compound; space group; system; theory; remark; result
SiTe3; Pnma, orthorhombic; -; r2SCAN+rVV10; has imaginary modes; phonon ω_min (imaginary modes negative) -20 cm^-1
BiCu2O2(AsO4); Pnma, orthorhombic; -; r2SCAN meta-GGA; -; "Bi a-axis RMS displacement at 298 K 0.081 Å; rms displacement u_rms of Bi along [010] at T = 298 K 0.088 Å; 298 K rms displacement ⟨u_c²⟩^(1/2) of bismuth atoms 0.083 Å; Cu a-axis RMS displacement at 298 K 0.089 Å; rms displacement u_rms of Cu along [010] at T = 298 K 0.071 Å; 298 K rms displacement ⟨u_c²⟩^(1/2) of copper atoms 0.093 Å"
sodium aluminum molybdate; C2/c, monoclinic; 300 K; r2SCAN meta-GGA; -; "wavenumber below which modes carry 50% of the heat in a polycrystal with 100 nm grains 79 cm^-1; wavenumber below which modes carry 90% of the heat in a polycrystal with 100 nm grains 346 cm^-1"
CaPO3F·2H2O; P-1, triclinic; p-type carriers; r2SCAN with spin–orbit coupling; The holes are so heavy that they may hop rather than move in bands, which the calculation assumes; "absolute Seebeck coefficient S(T = 600 K) at doping level N = 1e+18 cm⁻³ 793 uV/K; absolute Seebeck coefficient S(T = 600 K) at doping level N = 1e+19 cm⁻³ 594 uV/K; absolute Seebeck coefficient S(T = 600 K) at doping level N = 1e+20 cm⁻³ 395 uV/K; absolute Seebeck coefficient S(T = 600 K) at doping level N = 1e+21 cm⁻³ 193 uV/K"